rhombohedral Y2SSe2 in R3m was studied in HSE06+D3(BJ), where its computed VBM–CBM gap equals 2.84 eV.
Within HSE12, the (0001) facet of hexagonal Al2Pt3 in P63/mmc (6.5 Å thick film) is found to have a computed VBM–CBM gap of 0.00 eV.
The (11-20) facet of hexagonal Hf4C2AsTe in P-6m2 (6.9 Å thick film) was studied in r2SCAN meta-GGA, where its average nearest-neighbor distance equals 2.344 Å, its separation of the film's two opposite outermost atomic planes equals 6.546 Å and its minimum nearest-neighbour distance equals 2.172 Å.
Within HSE06+D3, a 2D slab of monoclinic AsS2 in C2 (thickness 1 layer) is found to have a computed minimum direct energy gap of 3.539 eV and a hole eff. mass (directional harmonic avg.) of 0.621 m_e.